DFT results

compound, symmetry, functional, theoretical DD-RSH-CAM minimum direct gap minus fundamental gap [eV]
Y2SiO5, C2/c, DD-RSH-CAM with spin-orbit coupling, 0.03
BiSbS3, Pnma, DD-RSH-CAM with spin-orbit coupling, 0.04
chalcopyrite CdSnP2, I-42d, DD-RSH-CAM with spin-orbit coupling, 0.00
orthorhombic Rb2AgVSe4, "Fddd, orthorhombic", DD-RSH-CAM with spin-orbit coupling, 0.33
MgIn2O4, Imma, DD-RSH-CAM with spin-orbit coupling, 0.00
CdZn4TeSe4, Imm2, DD-RSH-CAM with spin-orbit coupling, 0.00
ZnIn2GeN4, I-42m, DD-RSH-CAM with spin-orbit coupling, 0.00
SrGe3S4, Pm, DD-RSH-CAM with spin-orbit coupling, 0.00
BeGeAs2, I-42d, DD-RSH-CAM with spin-orbit coupling, 0.37
Y3IrO6, R-3, DD-RSH-CAM with spin-orbit coupling, 0.02
layered perovskite Ca3Ti2O7, -, DD-RSH-CAM, 0.06
hexagonal Ca3SbBO3, "P63/mmc, hexagonal", DD-RSH-CAM with spin-orbit coupling, 0.29